Fe2Cr(PO4)3 (space group R-3c) | r2SCAN+U | electron occupation of the 2p subshell per oxygen atom 5.1 | mean energy of the filled oxygen 2p states measured from the valence band edge -2.98 eV
Ta5Zn (space group Cmmm) | r²SCAN | electron occupation of the 5d subshell per tantalum atom 4.1 | occupied Ta 5d band center relative to the Fermi level -1.85 eV | electron occupation of the 3d subshell per zinc atom 9.9 | occupied Zn 3d band center relative to the Fermi level -7.20 eV
RhAu3Sn6 (space group P21/c) | r²SCAN | electron occupation of the 4d subshell per rhodium atom 8.5 | occupied Rh 4d band center relative to the Fermi level -2.69 eV | electron occupation of the 5d subshell per gold atom 9.6 | occupied Au 5d band center relative to the Fermi level -5.11 eV | electron occupation of the 5s subshell per tin atom 1.6 | occupied Sn 5s band center relative to the Fermi level -7.12 eV
Pd14InSb (space group P4/mmm) | r²SCAN | electron occupation of the 4d subshell per palladium atom 9.3 | occupied Pd 4d band center relative to the Fermi level -2.51 eV | electron occupation of the 5s subshell per indium atom 1.1 | occupied In 5s band center relative to the Fermi level -6.48 eV | electron occupation of the 5p subshell per indium atom 1.9 | occupied In 5p band center relative to the Fermi level -3.79 eV
Sc3Ru3Ge2P (space group P-62m) | r²SCAN | electron occupation of the 4p subshell per germanium atom 3.2 | occupied Ge 4p band center relative to the Fermi level -3.03 eV | electron occupation of the 3p subshell per phosphorus atom 3.4 | occupied P 3p band center relative to the Fermi level -5.60 eV
BaCaAlF7 (space group P2/c) | r²SCAN | electron occupation of the 5p subshell per barium atom 5.9 | mean energy of the filled barium 5p states measured from the valence band edge -8.55 eV | electron occupation of the 3p subshell per aluminum atom 0.5 | mean energy of the filled aluminum 3p states measured from the valence band edge -3.22 eV | electron occupation of the 2p subshell per fluorine atom 5.8 | mean energy of the filled fluorine 2p states measured from the valence band edge -1.73 eV
Ca2Au9Zn3 (space group C222) | r²SCAN | electron occupation of the 5d subshell per gold atom 9.8 | occupied Au 5d band center relative to the Fermi level -4.66 eV | electron occupation of the 3d subshell per zinc atom 10 | occupied Zn 3d band center relative to the Fermi level -7.60 eV
La3Cu4Al2 (space group C2/m) | r²SCAN | electron occupation of the 3p subshell per aluminum atom 2.5 | occupied Al 3p band center relative to the Fermi level -2.27 eV
PdCu6Zn2 (space group C2/m) | r²SCAN | electron occupation of the 4d subshell per palladium atom 9.6 | occupied Pd 4d band center relative to the Fermi level -3.34 eV | electron occupation of the 3d subshell per copper atom 9.8 | occupied Cu 3d band center relative to the Fermi level -3.07 eV | electron occupation of the 3d subshell per zinc atom 10 | occupied Zn 3d band center relative to the Fermi level -7.63 eV
Ru2AlSb (space group Fm-3m) | r²SCAN | electron occupation of the 4d subshell per ruthenium atom 7.7 | occupied Ru 4d band center relative to the Fermi level -3.16 eV | electron occupation of the 3p subshell per aluminum atom 2.0 | occupied Al 3p band center relative to the Fermi level -5.07 eV | electron occupation of the 5s subshell per antimony atom 1.3 | occupied Sb 5s band center relative to the Fermi level -11.64 eV
Ti2NiC (space group Cmcm) | r²SCAN | electron occupation of the 3d subshell per titanium atom 2.8 | occupied Ti 3d band center relative to the Fermi level -2.63 eV | electron occupation of the 3d subshell per nickel atom 8.8 | occupied Ni 3d band center relative to the Fermi level -2.65 eV | electron occupation of the 2p subshell per carbon atom 3.4 | occupied C 2p band center relative to the Fermi level -3.28 eV
Ca3PtAg2 (space group Cmmm) | r²SCAN | electron occupation of the 5d subshell per platinum atom 9.5 | occupied Pt 5d band center relative to the Fermi level -2.93 eV | electron occupation of the 4d subshell per silver atom 9.9 | occupied Ag 4d band center relative to the Fermi level -5.15 eV
C2H2N6 (space group P2_1/c) | r2SCAN+rVV10 | electron occupation of the 2p subshell per carbon atom 2.5 | mean energy of the filled carbon 2p states measured from the valence band edge -5.54 eV | electron occupation of the 1s subshell per hydrogen atom 0.5 | mean energy of the filled hydrogen 1s states measured from the valence band edge -8.63 eV | electron occupation of the 2p subshell per nitrogen atom 3.4 | mean energy of the filled nitrogen 2p states measured from the valence band edge -4.64 eV
Ba3In8Bi3 (space group Immm) | r2SCAN+rVV10 | electron occupation of the 5p subshell per barium atom 6.0 | occupied Ba 5p band center relative to the Fermi level -14.10 eV | electron occupation of the 5s subshell per indium atom 1.2 | occupied In 5s band center relative to the Fermi level -5.52 eV | electron occupation of the 5p subshell per indium atom 2.2 | occupied In 5p band center relative to the Fermi level -2.85 eV
TbDyCu2O2Se2 (space group P4mm) | r²SCAN | electron occupation of the 5d subshell per terbium atom 1.3 | mean energy of the filled terbium 5d states measured from the valence band edge -4.48 eV | electron occupation of the 5d subshell per dysprosium atom 1.3 | mean energy of the filled dysprosium 5d states measured from the valence band edge -4.49 eV | electron occupation of the 3d subshell per copper atom 9.8 | mean energy of the filled copper 3d states measured from the valence band edge -2.11 eV
Zr4Co3Ge (space group Pm) | r²SCAN | electron occupation of the 4d subshell per zirconium atom 3.1 | occupied Zr 4d band center relative to the Fermi level -2.04 eV | electron occupation of the 3d subshell per cobalt atom 7.8 | occupied Co 3d band center relative to the Fermi level -1.93 eV | electron occupation of the 4s subshell per germanium atom 1.4 | occupied Ge 4s band center relative to the Fermi level -9.20 eV
Y3Ni3Ir (space group Cmcm) | r²SCAN | electron occupation of the 4d subshell per yttrium atom 2.1 | occupied Y 4d band center relative to the Fermi level -2.31 eV | electron occupation of the 3d subshell per nickel atom 8.8 | occupied Ni 3d band center relative to the Fermi level -1.99 eV | electron occupation of the 5d subshell per iridium atom 8.1 | occupied Ir 5d band center relative to the Fermi level -2.81 eV
TiNF (space group P4/nmm) | r²SCAN | electron occupation of the 3d subshell per titanium atom 2.0 | mean energy of the filled titanium 3d states measured from the valence band edge -3.64 eV | electron occupation of the 2p subshell per nitrogen atom 4.1 | mean energy of the filled nitrogen 2p states measured from the valence band edge -2.78 eV | electron occupation of the 2p subshell per fluorine atom 5.5 | mean energy of the filled fluorine 2p states measured from the valence band edge -4.71 eV
La2Ir4CuGe3 (space group P-4m2) | r²SCAN | electron occupation of the 5d subshell per lanthanum atom 2.1 | occupied La 5d band center relative to the Fermi level -3.01 eV | electron occupation of the 4f subshell per lanthanum atom 0.2 | occupied La 4f band center relative to the Fermi level -2.09 eV | electron occupation of the 5d subshell per iridium atom 8.1 | occupied Ir 5d band center relative to the Fermi level -2.92 eV
FrCl4 (space group P2_1/c) | r2SCAN+rVV10 | electron occupation of the 3p subshell per chlorine atom 5.2 | mean energy of the filled chlorine 3p states measured from the valence band edge -1.84 eV
K2Mn(SO4)2·2H2O (space group P-1) | r2SCAN+U | electron occupation of the 3p subshell per potassium atom 6.0 | mean energy of the filled potassium 3p states measured from the valence band edge -11.99 eV | electron occupation of the 3d subshell per manganese atom 5.2 | mean energy of the filled manganese 3d states measured from the valence band edge -1.93 eV | electron occupation of the 1s subshell per hydrogen atom 0.4 | mean energy of the filled hydrogen 1s states measured from the valence band edge -8.34 eV
BaMoCoP2 (space group I-4m2) | r²SCAN | electron occupation of the 3p subshell per phosphorus atom 4.0 | occupied P 3p band center relative to the Fermi level -3.95 eV
Ti3Ir2Pt (space group P4/mmm) | r²SCAN | electron occupation of the 3d subshell per titanium atom 2.8 | occupied Ti 3d band center relative to the Fermi level -2.59 eV | electron occupation of the 5d subshell per iridium atom 7.9 | occupied Ir 5d band center relative to the Fermi level -3.65 eV | electron occupation of the 5d subshell per platinum atom 8.9 | occupied Pt 5d band center relative to the Fermi level -4.15 eV
C8H12N2O4S2Zn (space group P2_1) | r2SCAN+rVV10 | electron occupation of the 2p subshell per carbon atom 2.6 | mean energy of the filled carbon 2p states measured from the valence band edge -5.81 eV | electron occupation of the 2p subshell per oxygen atom 4.8 | mean energy of the filled oxygen 2p states measured from the valence band edge -3.70 eV | electron occupation of the 3p subshell per sulfur atom 4.1 | mean energy of the filled sulfur 3p states measured from the valence band edge -2.22 eV
Dy4Bi2S9 (space group Pnma) | r²SCAN | electron occupation of the 5d subshell per dysprosium atom 1.8 | electron occupation of the 6s subshell per bismuth atom 2.0 | mean energy of the filled bismuth 6s states measured from the valence band edge -10.09 eV | electron occupation of the 6p subshell per bismuth atom 2.1 | electron occupation of the 3p subshell per sulfur atom 4.7 | mean energy of the filled sulfur 3p states measured from the valence band edge -2.42 eV
ZnFeSnO4 (space group P4_122) | r2SCAN+U | electron occupation of the 5p subshell per tin atom 0.9 | mean energy of the filled tin 5p states measured from the valence band edge -5.62 eV | electron occupation of the 2p subshell per oxygen atom 5.2 | mean energy of the filled oxygen 2p states measured from the valence band edge -4.19 eV
Sn6AsSe3S2 (space group C2/m) | r2SCAN+rVV10 | electron occupation of the 5s subshell per tin atom 1.8 | occupied Sn 5s band center relative to the Fermi level -6.09 eV | electron occupation of the 5p subshell per tin atom 1.8 | electron occupation of the 4s subshell per arsenic atom 1.6 | occupied As 4s band center relative to the Fermi level -10.88 eV | electron occupation of the 4p subshell per arsenic atom 3.7
C16H13NO7Zn (space group P-1) | r2SCAN+rVV10 | electron occupation of the 2p subshell per carbon atom 2.6 | mean energy of the filled carbon 2p states measured from the valence band edge -5.18 eV | electron occupation of the 2p subshell per oxygen atom 4.8 | mean energy of the filled oxygen 2p states measured from the valence band edge -4.10 eV
Bi2SnO5 (space group Pnma) | r²SCAN | electron occupation of the 6s subshell per bismuth atom 1.8 | mean energy of the filled bismuth 6s states measured from the valence band edge -8.58 eV | electron occupation of the 6p subshell per bismuth atom 1.3 | mean energy of the filled bismuth 6p states measured from the valence band edge -3.80 eV | electron occupation of the 5s subshell per tin atom 0.6 | mean energy of the filled tin 5s states measured from the valence band edge -7.05 eV
Sc6BiSb2Te3 (space group C2/m) | r2SCAN+rVV10 | electron occupation of the 3d subshell per scandium atom 1.9 | occupied Sc 3d band center relative to the Fermi level -2.79 eV | electron occupation of the 6s subshell per bismuth atom 1.7 | occupied Bi 6s band center relative to the Fermi level -11.62 eV | electron occupation of the 6p subshell per bismuth atom 4.0 | occupied Bi 6p band center relative to the Fermi level -3.00 eV
K3Ag3ZnF8 (space group R-3m) | r²SCAN | electron occupation of the 3p subshell per potassium atom 6.0 | mean energy of the filled potassium 3p states measured from the valence band edge -11.85 eV | electron occupation of the 4d subshell per silver atom 10 | mean energy of the filled silver 4d states measured from the valence band edge -0.82 eV | electron occupation of the 3d subshell per zinc atom 10 | mean energy of the filled zinc 3d states measured from the valence band edge -3.94 eV
Sc2RhAl (space group F-43m) | r²SCAN | electron occupation of the 3d subshell per scandium atom 1.9 | mean energy of the filled scandium 3d states measured from the valence band edge -2.05 eV | electron occupation of the 4d subshell per rhodium atom 8.3 | mean energy of the filled rhodium 4d states measured from the valence band edge -2.74 eV | electron occupation of the 3p subshell per aluminum atom 2.6 | mean energy of the filled aluminum 3p states measured from the valence band edge -2.57 eV